When Na3La3Sn2Ge (Pmc21) is calculated with DFT (r2SCAN), the volume is 29.3 Å³ per atom.
We ran DFT (r2SCAN) on LuNi4Au (F-43m) and found that its net moment is 0.21 μB per atom.
We ran DFT (r2SCAN) on chalcopyrite lithium aluminum telluride and found that its volume is 30.2 Å³ per atom.
We ran DFT (PBE) on IrSr2LiO6 (No. 87) and found that its energy of formation is -1.84 eV per atom.